Computed values

| Formula | Symmetry | Theory | Calculated smallest valence-to-conduction band separation at the same k-point [eV] |
|---|---|---|---|
| Na$_{2}$AuAs | Cmcm | hybrid DFT (HSE06) | 0.82 |
| CaO2H2 | P21/c | DFT (PBE) | 4.36 |